{"compound": "TiTaSi2 (titanium tantalum silicide)", "space_group": "Immm", "system": "(010) face, 4.5 Å thick film", "method": "DFT (PBE)", "average DOS within approximately ±0.2 eV of the Fermi level [states/eV per atom]": 0.591}